Simulation summary

[rev-vdW-DF2] MoO2F2 adsorbed on Mo(110) precovered with 3.6 C2H5 per nm², 1.12 nm² cell: net atoms-in-molecules (AIM) charge of the adsorbate = -1.91 e, work-function difference between the surface with and without the adsorbate = 0.82 eV, top harmonic vibrational frequency of the adsorbed species = 556 cm^-1
[hybrid DFT (HSE06)] interstitial O near the a-SiO2/a-InGaZnO4 interface, within amorphous InGaZnO4 at 4.7 Å from interface 1, bonding changes from 1 In + 1 O + 1 Zn at charge +2 to 1 Ga + 1 In + 1 Zn at charge -2 (remark: one site in one model; its depth differs with its charge): total spin magnetisation in charge state +1 = 1 μB, shortest bond length of the O atom, to O, charge state +1 = 1.299 angstrom, IAO partial charge on O (charge state +1) = -0.22 e, peak single-atom spin from Hirshfeld population analysis, on O, in the +1 charge state = 0.47 μB
[harmonic transition-state theory on r2SCAN+rVV10//rev-vdW-DF2] the reaction SiI3OCH3* → SiI2OCH3* + I* on Si-terminated NbSi2(10-12) precovered with 11.7 O per nm², 1.53 nm² cell (remark: the same calculation in rev-vdW-DF2 missed its lab check on clean surfaces' barriers; the surface itself rearranges; the layer has a lower arrangement that the search missed; the layer rearranges into a higher form than its reference, and a lower one may exist; may include a further rebuilding of the surface): log10 of the forward rate constant in s⁻¹ at 200 °C = 4.0, log10 of the forward rate constant in s⁻¹ at 300 °C = 5.5, log10 of the forward rate constant in s⁻¹ at 400 °C = 6.6
[hybrid DFT (HSE06)] an adatom of Zn on free-standing monolayer 2H-MoS2 (remark: not checked against measurements): binding energy of the free neutral atom to the sheet (positive if bound) = 0.03 eV
[r2SCAN+rVV10//rev-vdW-DF2] reaction Al(N(CH3)2)2(acac)* → Al(N(CH3)2)(acac)* + N(CH3)2* on Al/Cu-terminated η2-CuAl(001) (axes b < c < a), acac: acetylacetonate (remark: this method puts whole depositions too far uphill): ΔE_rxn (species adsorbed separately) = -0.14 eV
[r2SCAN+rVV10] substrate-free HfO2 film 6 cation layers thick, cut parallel to the (-111) plane of the monoclinic P21/c crystal, 2 Hf replaced by Nd in the middle of the film, with 1 O vacancy, per 44 Å² cell, no adsorbates (remark: not checked against measurements): mean Δ bond vector, doped vs undoped, cation layer 1 from the surface, symmetrized over both faces = 0.07 angstrom, mean Δ bond vector, doped vs undoped, cation layer 2 from the surface, symmetrized over both faces = 0.11 angstrom, mean Δ bond vector, doped vs undoped, cation layer 3 from the surface, symmetrized over both faces = 0.45 angstrom
[hybrid DFT (HSE06)] hexagonal La2O3 in P-3m1, Co on La's site, with the pure elements as reservoirs (remark: a hybrid suits this metal reservoir poorly; not checked against measurements): formation energy (charge -1, Fermi level at VBM) = 8.33 eV, formation energy (charge -2, Fermi level at VBM) = 12.50 eV, formation energy (charge -3, Fermi level at VBM) = 17.36 eV
[DFT-PBEsol] Co_Al at the coincidence-site-lattice interface between Al-terminated θ-CuAl2(001) and N-terminated WC-type TaN(0001), 1 solute per 1.08 nm², 3:15 surface unit cell match, twist angle 15°, TaN strain 0.1% and -3.7% (remark: the same calculation in r2SCAN missed its lab check; an idealized interface, with no sites tried inside the TaN; may depend strongly on the coverage; the conductor would break within itself first; the fracture surfaces are metastable): ΔW_sep per solute atom (Rice-Wang), solute on the CuAl2 fracture surface, negative for embrittlement = -0.62 eV
[binary-encounter-Bethe (BEB) theory on G0W0 levels//ωB97X-D3(BJ)] gaseous Ti(OMe), name: methoxotitanium (remark: not checked against measurements; a ground state's spin is unsure): total electron-impact ionization cross section Q_ion(50 eV) = 10.1 Å², total electron-impact ionization cross section Q_ion(70 eV) = 10.4 Å², total electron-impact ionization cross section Q_ion(100 eV) = 10.1 Å², total electron-impact ionization cross section Q_ion(200 eV) = 8.12 Å², total electron-impact ionization cross section Q_ion(500 eV) = 4.86 Å², total electron-impact ionization cross section Q_ion(1000 eV) = 2.97 Å²
[LAK on r2SCAN geometries] amorphous In-Ga-Zn-O (In:Ga:Zn = 3:1:2), Zn atom (bonded to 4 O; 3.96 Å from the defect) at an O vacancy with one H 4.0 Å away (charge -1; as H on metal; the missing O was bonded to 2 In and 2 Zn; the metals nearest to the vacant site are In at 1.3 Å, In at 1.7 Å, In at 2.8 Å, Zn at 3.8 Å and Ga at 3.8 Å) (remark: such values missed their lab check; a learned potential made the glass; metals trap two of the electrons, and in HSE06 such forms are almost never as stable as charge +1): electric quadrupole interaction constant C_Q(⁶⁷Zn) = 31.0 MHz
[PBEsol ΔSCF on HSE06 geometries] HfO2/SiO2 bilayer on (001)-oriented Si0.75Ge0.25 epitaxially strained to the Si lattice, O atom (bonded to 1 Si at 1.62 Å and 1 Al at 1.70 Å with an angle of 139°; bonded to the added Al; at the Si0.75Ge0.25/SiO2 interface at the channel's upper face) at a Si dangling bond (backed by one Ge, one O and one Si) with Al in place of the Si (charge 0; 0.7 Å into the Si0.75Ge0.25 from the Si0.75Ge0.25/SiO2 interface at the channel's upper face) in a stack (remark: atoms' shifts narrowly missed their lab check; one small model of the interface; the alloy is an ordered stand-in): shift in the oxygen 1s binding energy from its average in the interior of the amorphous SiO2 on the channel's upper face in the structure without the defect = -1.61 eV, initial-state part of the O 1s CLS referenced to the defect-free amorphous SiO2 mean line on the channel's upper face = -0.54 eV, final-state (screening) part of the O 1s shift relative to the mean line inside the amorphous SiO2 on the channel's upper face without the defect = -1.07 eV
[TASK] N vacancy near the interface of a Si3N4 layer on the polar faces of GaN, 5.1 Å into amorphous Si3N4 from interface 1 (Ga face, (0001), of GaN) (remark: one site in one model; the glass itself may hold the carrier; includes a wider rearrangement of the stack; its rebonding leaves an atom further out short of a bond; the same calculation in HSE06 missed its lab check): thermodynamic charge transition level ε(+3/+1) referenced to the GaN valence band maximum = 0.46 eV
[LAK with a full core hole on r2SCAN geometries] indium gallium oxide (amorphous, 2 In per 1 Ga), mean spectrum of 8 random O atoms, defect-free, melt-quenched sample 4, broadened by 1 eV, energy scale aligned to the experimental peak of ZnO (remark: such values missed their lab check; a learned potential made the glass): E_onset (O K-edge, σ = 0.25 Mb) = 531.78 eV, spectral centroid Ec of the oxygen K-edge absorption in the range 528 to 548 eV = 538.35 eV, E_peak (O K-edge XAS, peak 1 of 2) = 533.7 eV, O K-edge absorption peak energy (2nd of 2 peaks) = 537.8 eV
[DFT-PBEsol] HfO2:La (Pca2₁, 6.25% cation-site substitution, 1.56% of O sites vacant for charge balance), (111) film, +1% biaxial strain, one Hf30La2O63 SQS, lowest-barrier unconstrained switching path found, 32 f.u. (remark: not checked against measurements): polarisation switching barrier = 50.1 meV per formula unit
[r2SCAN ΔSCF on r2SCAN+rVV10 geometries] pristine Cu2O (111) facet, I atom (bonded to Cu of the surface) of reacted SiH2I2 (split into H2ISi (on Cu and O) and I (on Cu)), adsorption density 0.81 nm⁻² (remark: its lab check passed, but had no case like this; another termination may be more stable; the surface is metastable, as it has a lower form; includes a rearrangement of the slab; other products may be lower): binding energy Eb of the iodine 3d5/2 level with respect to the vacuum level of the surface without adsorbates (calibrated to one measured line) = 624.34 eV
[binary-encounter-Bethe (BEB) theory on G0W0 levels//ωB97X-D3(BJ)] gaseous SiF3(OtBu), name: (tert-butoxy)trifluorosilane (remark: not checked against measurements): electron impact energy at maximum σ_ion = 90 eV
[hybrid DFT (HSE06)] rutile TiO2 in P4_2/mnm, Ir substitutional on Ti (Ir(Ti)), net magnetization 2 μB (q = +3), 3 μB (q = +2) (remark: the spin is unsure; depends on the cell's size): ΔQ in the one-dimensional configuration coordinate diagram (+3/+2) = 1.28 amu^½ Å, largest single-atom relaxation between charge states +3 and +2 = 0.07 angstrom
[HSE06//r2SCAN+rVV10] rearranged, initially bare monoclinic ZrO2(001) surface at an adsorbed HF coverage of 16.8 nm⁻², periodic surface cell, 1.07 nm² in area (remark: a rebuilt layer, which a real surface needn't reach): change in the vacuum level from the unmodified surface, with potentials aligned deep in the slab = -0.07 eV
[transition-state theory on ωB97M-V//r2SCAN+rVV10] clean InAs (110) facet, reaction Si2H6(g) → SiH3* + SiH3* (dissociative adsorption; SiH3 goes to the In atom and SiH3 to the As atom) at two bonded surface atoms (bare In and bare As), slab model with a 1.57 nm² lateral cell (remark: r2SCAN+rVV10 missed its lab check on barriers): log10 of the number of barrier crossings per second per free site from the gas at 1 Torr, 400 °C = -5.5, log10 of the number of barrier crossings per second per free site from the gas at 1 Torr, 550 °C = -4.1, log10 of the number of barrier crossings per second per free site from the gas at 1 Torr, 700 °C = -3.1, log10[k(400 °C)/s⁻¹], starting from the adsorbed state = 0.5, log10[k(550 °C)/s⁻¹], starting from the adsorbed state = 2.6, log10[k(700 °C)/s⁻¹], starting from the adsorbed state = 4.1
[ωB97X-D3(BJ)] reactant complex of the gas-phase abstraction Ru(MeCp)2 + CH3 → Ru(cyclo[C(CH2)CHCHCHCH])(MeCp) + CH4, doublet state: S_rel (298 K, 1 bar, separated reactants as zero) = -84.3 J/(mol K), sum of Hirshfeld atomic charges Σq over the fragment from reactant 1 = 0.00 e, summed atomic spin populations Σρ_spin of the reactant 1 fragment = 0.02
[PBEsol on HSE06 geometries] GaAs (gallium arsenide), B-Ga pair (B(Ga)–Ga(As)), charge -1, spin 1/2, about Cs symmetry, nucleus: As with 4 Ga at 2.45 to 2.51 Å, 3.95 Å from the atom with the most spin, mean of 2 alike (remark: the isotropic part lacks core polarization; in a test radical the isotropic part was over 25% off the all-electron value): ⁷⁵As isotropic hfcc = 83.3 MHz, ⁷⁵As anisotropic hyperfine constant b (A∥ = a + 2b) = 25.3 MHz
[binary-encounter-Bethe (BEB) theory on G0W0 levels//ωB97X-D3(BJ)] gaseous TeO2F2, name: difluorodioxotellurium (remark: not checked against measurements): ionization rate constant Kiz for Maxwellian electrons at Te = 2 eV = 4.6e-17 m³/s, ionization rate constant Kiz for Maxwellian electrons at Te = 3 eV = 6.2e-16 m³/s, ionization rate constant Kiz for Maxwellian electrons at Te = 5 eV = 6e-15 m³/s, ionization rate constant Kiz for Maxwellian electrons at Te = 10 eV = 4.2e-14 m³/s
[DFT-PBEsol] Co in P63/mmc, cleavage through a sheet of Ir on Co sites in the (0001) plane, 4.78 Ir per nm² or 1 per 4 primitive cells of the plane, neutral cell, cut between atomic planes 1.98 Å apart: cohesive stress at a rigid separation of 2.2 Å = 5.50 GPa
[RPBE] grain boundary diffusion of Pt along the Σ5 (210)[001] symmetric tilt grain boundary in fcc Ir (remark: the same calculation in r2SCAN missed its lab check): substitutional platinum energy relative to the most stable platinum state there = 0.00 eV, energy of the Pt–vacancy complex on Ir sites above the most stable Pt configuration there = 1.23 eV, ΔE of the Pt interstitial or interstitialcy vs. the most stable Pt configuration there = 1.74 eV